optB88-vdW//r2SCAN+rVV10 predicts that the reaction [C2H5O]* + MoF6 → F* + [C2H5O]MoF5 at a full inhibitor layer of ethanol (bound by EtOH → C2H5O* + ½ H2; 6.7 per nm²) on bare W(110) (1.48 nm² cell) (remark: not checked against measurements; the top may be a constrained point on the way into the layer) has an apparent activation energy relative to the separated reactants of -0.25 eV.

optB88-vdW//r2SCAN+rVV10 gives the reaction Ru(PhEt)(Et-chd) → Ru(Et-chd)* + PhEt* (Ru(PhEt)(Et-chd) = (1-ethyl-1,4-cyclohexadiene)(ethylbenzene)ruthenium) at a full inhibitor layer of 3-hexyne (bound by hexyne → C6H9* + ½ H2; 2.7 per nm²), less one molecule per cell, on Cu (111), bare (1.48 nm² cell) (remark: not checked against measurements; from a constrained structure, not a true saddle; the inhibitors move aside, over an unknown barrier) an apparent activation energy relative to the separated reactants of -0.18 eV, an activation energy from the adsorbed state of 1.10 eV and a change in transition-state energy on inhibition, inhibited minus uninhibited, most favourable site on each surface of 0.15 eV.

rev-vdW-DF2//r2SCAN+rVV10 gives the reaction Hf(NMe2)4 → Hf(NMe2)3* + NMe2* (Hf(NMe2)4 = tetrakis(dimethylamido)hafnium) at a full inhibitor layer of aniline (bound by aniline + OH* → C6H6N* + H2O; 4.6 per nm²), less one molecule per cell, on hydroxylated m-HfO₂(-111) (2.3 terminal OH/nm², 2.3 bridging OH/nm²) (1.31 nm² cell) (remark: not checked against measurements; from a constrained structure, not a true saddle) an apparent activation energy relative to the separated reactants of 3.75 eV, an activation energy from the adsorbed state of 4.36 eV and a change in transition-state energy on inhibition, inhibited minus uninhibited, most favourable site on each surface of 5.43 eV.

rev-vdW-DF2//r2SCAN+rVV10 gives the reaction [C7H5O2]* + MoO2Cl2 → Cl* + [C7H5O2]MoO2Cl at a full inhibitor layer of benzoic acid (bound by PhCOOH + OH* → C7H5O2* + H2O; 3.4 per nm²), less one molecule per cell, on amorphous SiO₂ film surface with an areal OH density of 4.1/nm² (1.45 nm² cell) (remark: not checked against measurements; a higher saddle may lie on the way; from a constrained structure, not a true saddle; one patch of a glass that a learned potential made; the slab has a lower form) an apparent activation energy relative to the separated reactants of 0.47 eV and an activation energy from the adsorbed state of 1.26 eV.

optB88-vdW//r2SCAN+rVV10 gives the reaction [C2H3O2]* + Ru(EtCp)(NC4H4) → EtCp* + [C2H3O2]Ru(NC4H4)* (Ru(EtCp)(NC4H4) = (ethylcyclopentadienyl)(pyrrolyl)ruthenium) at a full inhibitor layer of acetic acid (bound by AcOH → C2H3O2* + ½ H2; 5.6 per nm²) on bare TiN(100) (1.78 nm² cell) (remark: not checked against measurements; from a constrained structure, not a true saddle) an apparent activation energy relative to the separated reactants of 4.49 eV.

rev-vdW-DF2//r2SCAN+rVV10 gives the reaction C6H11* + H2O → C6H12O + H* at a full inhibitor layer of 3-hexyne (bound by hexyne + H* → C6H11*; 2.8 per nm²) on Co native oxide surface model: wurtzite CoO(0001), 5.7 OH/nm², all bridging (1.40 nm² cell) (remark: r2SCAN+rVV10 missed its lab check on layers' densities and losses; a higher saddle may lie on the way; a lower path may exist; this method nearly closes the oxide's gap) an apparent activation energy relative to the separated reactants of 1.21 eV.

optB88-vdW//r2SCAN+rVV10 gives the reaction O-H* + MoO2Cl2 → O-MoO2Cl* + HCl at a full inhibitor layer of octylphosphonic acid (bound by OctPO3H2 → OctPO3H2*; 4.5 per nm²) on amorphous Al₂O₃ film surface with an areal OH density of 7.2/nm² (1.11 nm² cell) (remark: not checked against measurements; an unconfirmed saddle; one patch of a glass that a learned potential made; the reference layer relaxed to a lower form; the slab has a lower form) an apparent activation energy relative to the separated reactants of 1.78 eV and an activation energy from the adsorbed state of 2.29 eV.

rev-vdW-DF2//r2SCAN+rVV10 predicts that the reaction N-H* + Ru(EtCp)2 → N-Ru(EtCp)* + EtCpH (Ru(EtCp)2 = bis(ethylcyclopentadienyl)ruthenium) at a full inhibitor layer of pinacolborane (bound by HBpin + H* → BC6H12O2* + H2; 1.7 per nm²) on amorphous Si3N4 with 4.3 NH2 and 4.3 NH per nm² (1.16 nm² cell) (remark: not checked against measurements; its edge-sharing tetrahedra may be unusually reactive; one patch of a glass that a learned potential made; the slab has a lower form) has an apparent activation energy relative to the separated reactants of 2.01 eV, an activation energy from the adsorbed state of 2.65 eV, a change in transition-state energy on inhibition, inhibited minus uninhibited, most favourable site on each surface of 0.38 eV, a reaction energy from the separated reactants to the adsorbed products of 1.57 eV and a reaction energy from the separated reactants to the separated products of 2.56 eV.

r2SCAN+rVV10 predicts that the reaction Hf(NMe2)4 → Hf(NMe2)3* + NMe2* (Hf(NMe2)4 = tetrakis(dimethylamido)hafnium) at a full inhibitor layer of butanal (bound by butanal → C4H7O* + ½ H2; 5.4 per nm²), less one molecule per cell, on bare Pt(111) (1.67 nm² cell) (remark: not checked against measurements; from a constrained structure, not a true saddle; the reference layer relaxed to a lower form) has an apparent activation energy relative to the separated reactants of 1.44 eV, an activation energy from the adsorbed state of 2.23 eV and a change in transition-state energy on inhibition, inhibited minus uninhibited, most favourable site on each surface of 4.82 eV.

r2SCAN+rVV10 predicts that the reaction Ta(NtBu)(NMe2)3 → C10H26N4Ta* + H* (by C-H scission; Ta(NtBu)(NMe2)3 = (tert-butylimido)tris(dimethylamido)tantalum) at a full inhibitor layer of butanethiol (bound by BuSH → C4H9S* + ½ H2; 5.7 per nm²), less one molecule per cell, on Ru (0001), bare (1.57 nm² cell) (remark: not checked against measurements; an unconfirmed saddle) has an apparent activation energy relative to the separated reactants of 1.50 eV, an activation energy from the adsorbed state of 2.28 eV and a change in transition-state energy on inhibition, inhibited minus uninhibited, most favourable site on each surface of 5.09 eV.